Simulation summary

crystal & system & functional & result \\
\hline
reactant complex of the gas-phase abstraction Ir(MeCp)(chd) + CH3 → Ir(cyclo[C(CH2)CHCHCHCH])(chd) + CH4 & doublet; chd: 1,3-cyclohexadiene & ωB97X-D3(BJ) & C–H separation for the bond that undergoes scission in the reaction 1.10 Å; C-H Mayer bond order (bond broken by the reaction) 0.96; r(C–H) for the bond made in the reaction 2.84 Å; MBO(C–H) for the bond formed during the reaction 0.02 \\
the gas-phase abstraction Ru(C2H5)Cp(CO)2 + OH → Ru(CH3CH)Cp(CO)2 + H2O & - & ωB97X-D3(BJ) & length of the reacting C–H bond in the first reactant 1.10 Å; BO_Mayer(C–H) of the reacting bond in reactant 1 0.95; Hirshfeld charge q_Ru in reactant 1 0.33 e; Hirshfeld atomic charge of the carbon at the reaction centre in the first reactant -0.20 e \\
transition state of the gas-phase abstraction Rh(C2H4)2(acac) + OH → Rh(CH3C(O)CHC(CH2)O)(C2H4)2 + H2O & doublet path; acac: acetylacetonate & ωB97X-D3(BJ) & interatomic distance R(C-H) of the cleaving bond 1.20 Å; Mayer bond order of the scissile carbon–hydrogen bond 0.70; bond-forming O···H distance 1.35 Å; Mayer bond order (MBO) of the O–H bond being formed 0.34 \\
gaseous CH2⁺ & doublet, cation of: methylene & ωB97X-D3(BJ) & r(C-H) (center to ligand) 1.099 Å; θ(H–C–H) 141 deg \\
the gas-phase reaction Ru(C6H6)(chd) + Si(O)(OSiH3)3 → Ru(cyclo[CH2CHCHCHCHCH])(C6H6) + Si(OH)(OSiH3)3 & second reactant: a molecular model of a non-bridging oxygen, which is an Si-O radical; surface modeled: silica; chd: 1,3-cyclohexadiene & ωB97X-D3(BJ) & length of the reacting C–H bond in the first reactant 1.10 Å; BO_Mayer(C–H) of the reacting bond in reactant 1 0.94; Hirshfeld charge q_Ru in reactant 1 0.32 e; Hirshfeld atomic charge of the carbon at the reaction centre in the first reactant -0.08 e \\
gas-phase abstraction Ru(C6H6)(chd) + NH2 → Ru(cyclo[CH2CHCHCHCHCH])(C6H6) + NH3 & chd: 1,3-cyclohexadiene & ωB97X-D3(BJ) & length of the reacting C–H bond in the first reactant 1.10 Å; BO_Mayer(C–H) of the reacting bond in reactant 1 0.94; Hirshfeld charge q_Ru in reactant 1 0.32 e; Hirshfeld atomic charge of the carbon at the reaction centre in the first reactant -0.08 e \\
gaseous CH2Br2 & name: dibromomethane & ωB97X-D3(BJ) & r(C-H) (center to ligand) 1.084 Å; r(C-Br) (center to ligand) 1.918 Å; θ(Br–C–Br) 113 deg; angle between the C–Br and C–H bonds 108 deg; θ(H–C–H) 112 deg \\
gaseous CHBr3 & - & PBE0-D3(BJ) & C-H bond distance, center to ligand 1.082 Å; C-Br bond distance, center to ligand 1.920 Å; intrinsic atomic orbital charge on the central C -0.31 e; Q$_{Bader}$ of the central C -0.03 e \\
the gas-phase abstraction Si(CH3)3(N(CH3)2) + CH3 → Si(CH3)3(N(CH2)(CH3)) + CH4 & - & ωB97X-D3(BJ) & length of the reacting C–H bond in the first reactant 1.10 Å; BO_Mayer(C–H) of the reacting bond in reactant 1 0.96; Hirshfeld atomic charge of the carbon at the reaction centre in the first reactant -0.07 e \\
gaseous CH3 & - & PBE0-D3(BJ) & carbon-hydrogen bond length 1.08 Å \\
gas-phase abstraction Ru(EtCp)(dmpd) + CH3 → Ru(cyclo[C(CHCH3)CHCHCHCH])(dmpd) + CH4 & dmpd: 2,4-dimethylpentadienyl & ωB97X-D3(BJ) & length of the reacting C–H bond in the first reactant 1.10 Å; BO_Mayer(C–H) of the reacting bond in reactant 1 0.94; Hirshfeld charge q_Ru in reactant 1 0.34 e; Hirshfeld atomic charge of the carbon at the reaction centre in the first reactant -0.07 e \\
abstraction AlH(CH$_3$)$_2$(g) + H(g) → AlH(CH$_2$)(CH$_3$)(g) + H$_2$(g) & - & ωB97X-D3(BJ) & length of the reacting C–H bond in the first reactant 1.11 Å; BO_Mayer(C–H) of the reacting bond in reactant 1 0.93; Hirshfeld charge q_Al in reactant 1 0.55 e; Hirshfeld atomic charge of the carbon at the reaction centre in the first reactant -0.32 e \\
reactant complex of the gas-phase abstraction Ru(EtCp)(dmpd) + CH3 → Ru(cyclo[C(CHCH3)CHCHCHCH])(dmpd) + CH4 & doublet; dmpd: 2,4-dimethylpentadienyl & ωB97X-D3(BJ) & C–H separation for the bond that undergoes scission in the reaction 1.10 Å; C-H Mayer bond order (bond broken by the reaction) 0.93; r(C–H) for the bond made in the reaction 2.84 Å; MBO(C–H) for the bond formed during the reaction 0.00 \\
gaseous vtms & vtms: vinyltrimethylsilane, SiC5H12 & PBE0-D3(BJ) & carbon-hydrogen bond length 1.09 Å; C-C distance 1.33 Å; d$_{min}$(Si-C) 1.870 Å; maximum Si-C bond length 1.88 Å \\
the transition state of the gas-phase abstraction Al(CH3CH(CH3)O)(CH3)2 + OH → Al(CH3CH(CH2)O)(CH3)2 + H2O & doublet path & ωB97X-D3(BJ) & interatomic distance R(C-H) of the cleaving bond 1.20 Å; Mayer bond order of the scissile carbon–hydrogen bond 0.71; bond-forming O···H distance 1.49 Å; Mayer bond order (MBO) of the O–H bond being formed 0.28 \\
transition state of the gas-phase abstraction Ir(MeCp)(cod) + H → Ir(cyclo[CH2CH2CHCHCH2CHCHCH])(MeCp) + H2 & doublet path; cod: 1,5-cyclooctadiene & ωB97X-D3(BJ) & interatomic distance R(C-H) of the cleaving bond 1.30 Å; Mayer bond order of the scissile carbon–hydrogen bond 0.53; d(H–H) of the forming bond 1.00 Å; Mayer BO (H-H, forming) 0.43 \\